Simulation summary

| Crystal | Space group | Theory | Remark | Mixing energy relative to ZrTiS4 and ZrTiSe4 in the Cmmm structure [meV per atom] |
|---|---|---|---|---|
| ZrTiSe2S2 | Cmmm | DFT (PBE) | doubtful: it includes the strain energy of another functional's geometry | 8.866 |